| Formula | Symmetry | Functional | Calculated difference between the minimum direct gap and the fundamental gap with the TASK functional [eV] |
|---|---|---|---|
| zinc-blende GaN | F-43m | TASK | 0.00 |
| tetragonal BaSn2Te2Se | I4/mmm, No. 139 | TASK | 0.02 |
| orthorhombic CaLu2O4 | Pnma, No. 62 | TASK | 0.00 |
| rhombohedral Sr2CaSn6N6 | R-3, No. 148 | TASK | 0.18 |
| MgSi5C5 | P3m1 | TASK | 2.04 |
| perovskite CaTiO3 | Pnma, No. 62 | TASK | 0.00 |
| 2H-AuAlO2 | - | TASK | 1.32 |
| InAsSe3 | P3m1 | TASK | 0.28 |
| Sc2GaN3 | Cmc21 | TASK | 0.00 |
| monoclinic Be2B2O5 | C2, No. 5 | TASK | 0.42 |
| trigonal CaBe2P2 | P-3m1, No. 164 | TASK | 0.93 |
| monoclinic NaCa2Lu2AsS4 | C2/m, No. 12 | TASK | 0.25 |
| trigonal BaSn2TeSe2 | P-3m1, No. 164 | TASK | 0.00 |
| orthorhombic GaIrSe3 | Pnma, No. 62 | TASK | 0.02 |
| tetragonal BeAl2SiAs4 | I-42m, No. 121 | TASK | 0.00 |
| monoclinic HgCdP4 | Pc, No. 7 | TASK | 0.13 |
| triclinic BaSr3SnS5 | P1, No. 1 | TASK | 0.17 |
| beta-MgH2 | Pa-3, No. 205 | TASK | 0.56 |
| triclinic Ag3HgVO4 | P1, No. 1 | TASK | 0.16 |
| ZrNF | P21/m | TASK | 0.13 |
| cubic HfMo2O8 | P213, No. 198 | TASK | 0.08 |
| chalcopyrite MgSiN2 | - | TASK | 0.22 |
| hexagonal In4Al2S9 | P63cm, No. 185 | TASK | 0.10 |
| chalcopyrite NaPN2 | I-42d | TASK | 0.08 |